Simulation summary

When gaseous Hf(iPr)Cl3 (name: trichloro(isopropyl)hafnium) is calculated with PBE0-D3(BJ)//ωB97X-D3(BJ) (remark: not checked against measurements), the vertical ionisation energy (VIE) is 9.23 eV, the adiabatic ionization energy (AIE) is 8.42 eV, the E(neutral) − E(anion) with both at the neutral equilibrium geometry is 0.25 eV, the adiabatic electron affinity (AEA) is 0.74 eV and the vertical photodetachment energy of the anion is 1.79 eV.

When an inhibitor layer of 1,2,4-triazole (bound by triazole + OH* → C2H2N3* + H2O) on methylated amorphous SiO2 (a model of SiOCH), with 2.8 Si-CH3 and 1.4 OH per nm² (1.45 nm² cell) is calculated with optB88-vdW//r2SCAN+rVV10 (remark: r2SCAN+rVV10 missed its lab check on layers' densities and losses; another form might fill its gaps; one patch of a glass that a learned potential made; the slab may have a lower form; this layer may not form), the reaction energy per added molecule from 0 to 0.7 per nm² is 0.26 eV and the reaction energy per added molecule from 0.7 to 1.4 per nm² is 1.51 eV.

When Ti(CH3)2(NH3)Cp2 adsorbed on N/Ti-terminated TiN(100) is calculated with rev-vdW-DF2 (remark: this method missed its lab check), the E_form using solid Ti and CH4, NH3 and H2 gases as references is 10.55 eV.

We ran r2SCAN with a full core hole on the mean spectrum of 8 random O atoms in a-InZnO (In:Zn = 1:3) (quenched sample no. 1, free of defects, convolved with a 1 eV broadening function, energies calibrated on the observed peak of ZnO) (remark: not checked against measurements; a learned potential made the glass) and found that its O K-edge XAS cross section at the maximum of the sole peak is 0.91 Mb.